First-principles data

At the r2SCAN+rVV10 level, Sb₄As₂Te₃ in P-3m1, No. 164 shows a magnetic moment of 0.00 Bohr magnetons per atom.
At the r2SCAN+U level, iron molybdenum fluoride (FeMoF₆) in R-3, No. 148 shows a magnetic moment of 0.25 Bohr magnetons per atom.
At the r2SCAN meta-GGA level, Na₃FeSc₂Ir₂O₉ in P-6m2, No. 187 shows a magnetic moment of 0.00 Bohr magnetons per atom.
According to r2SCAN+rVV10, Rh₂Si₂Se in P-1, No. 2 has a magnetic moment of 0.00 Bohr magnetons per atom.
According to r2SCAN meta-GGA, KCaGd₃Y₂O₅Cl₆ in P31m, No. 157 (remark: the magnetic order is undecided) has a magnetic moment of 0.39 Bohr magnetons per atom.
According to r2SCAN meta-GGA, iron beryllium boride (Fe₄Be₂₁B₃) in R-3m, No. 166 (remark: the magnetic order is undecided) has a magnetic moment of 0.12 Bohr magnetons per atom.
According to r2SCAN meta-GGA, indium zirconium tantalum nitride (InZrTaN₄) in P4₁, No. 76 has a magnetic moment of 0.00 Bohr magnetons per atom.
According to r2SCAN+rVV10, potassium titanium telluride (K₅Ti₆Te₁₂) in Pm, No. 6 (remark: the magnetic order is undecided) has a magnetic moment of 0.22 Bohr magnetons per atom.
At the r2SCAN+rVV10 level, CuCoCr2Te6 in Imma (remark: the magnetic order is undecided) shows a magnetic moment of 0.53 Bohr magnetons per atom.
At the r2SCAN meta-GGA level, SrAuSnF7 in Ima2 shows a magnetic moment of 0.00 Bohr magnetons per atom.
According to r2SCANh, iron vanadium oxide (FeVO₃) in R3c, No. 161 has a magnetic moment of 0.00 Bohr magnetons per atom. When FeVO3 (phase not stated) is measured, the saturation moment per atom is 0.03 μB (4.2 K, at 11 kG, weak net moment, vibrating coil magnetometer).
According to r2SCAN meta-GGA, barium manganese oxide (BaMnO₂) in Imma, No. 74 has a magnetic moment of 0.00 Bohr magnetons per atom.
According to r2SCAN+rVV10, PbMgCd₄O₂(OH)₆F₄ in Pm, No. 6 has a magnetic moment of 0.00 Bohr magnetons per atom.
According to vdW-DF-cx, gallium selenide (GaSe) in Iba2, No. 45 has a magnetic moment of 0.00 Bohr magnetons per atom.
According to r2SCAN meta-GGA, rhodium germanide (RhGe₄) in P3₁21, No. 152 has a magnetic moment of 0.00 Bohr magnetons per atom.
At the HSEsol level, Ca₄As₆O₁₉ in I23, No. 197 shows a magnetic moment of 0.00 Bohr magnetons per atom.
According to r2SCAN meta-GGA, strontium tin niobium nitride (SrSnNbN₃) in P2/c, No. 13 has a magnetic moment of 0.00 Bohr magnetons per atom.
According to r2SCAN meta-GGA, strontium yttrium aluminum oxide (Sr₂YAlO₅) in P2₁, No. 4 has a magnetic moment of 0.00 Bohr magnetons per atom.
At the r2SCAN+U+rVV10 level, copper molybdenum oxide (CuMoO₄) in Cmcm, No. 63 shows a magnetic moment of 0.00 Bohr magnetons per atom.
At the r2SCAN+U level, calcium iron oxide (CaFe₂O₃) in Pmmn, No. 59 shows a magnetic moment of 0.00 Bohr magnetons per atom.
At the r2SCAN+rVV10 level, silver bismuth sulfide (AgBiS) in Pnma, No. 62 shows a magnetic moment of 0.00 Bohr magnetons per atom.
According to r2SCAN meta-GGA, indium titanium nitride (InTiN₂) in P-3m1, No. 164 has a magnetic moment of 0.00 Bohr magnetons per atom.
According to r2SCAN meta-GGA, rock-salt ScN has a magnetic moment of 0.00 Bohr magnetons per atom.
At the r2SCAN meta-GGA level, calcium ruthenium oxide (Ca₂Ru₃O₈) in C2/m, No. 12 shows a magnetic moment of 0.00 Bohr magnetons per atom.
According to r2SCAN+rVV10, bismuth molybdenum oxide (Bi₂MoO₅) in P2₁/c, No. 14 has a magnetic moment of 0.00 Bohr magnetons per atom.
According to r2SCAN meta-GGA, LuCr4Si2 in Pnnm (remark: the magnetic order is undecided) has a magnetic moment of 0.11 Bohr magnetons per atom.
At the r2SCAN meta-GGA level, TiRh4Al3 in P4/mmm shows a magnetic moment of 0.00 Bohr magnetons per atom.
According to r2SCAN+rVV10, Cu₂Hg₂SiSe₅ in P2₁, No. 4 has a magnetic moment of 0.00 Bohr magnetons per atom.
At the r2SCAN meta-GGA level, silver iridium oxide (AgIr₂O₅) in P2/m, No. 10 shows a magnetic moment of 0.00 Bohr magnetons per atom.
According to r2SCAN meta-GGA, ZrVP in P-62m has a magnetic moment of 0.45 Bohr magnetons per atom.
According to r2SCAN+rVV10, WNi3P5 in R3m has a magnetic moment of 0.00 Bohr magnetons per atom.
According to r2SCAN+U, chromium tungsten oxide (Cr₃WO₆) in R3, No. 146 has a magnetic moment of 0.00 Bohr magnetons per atom.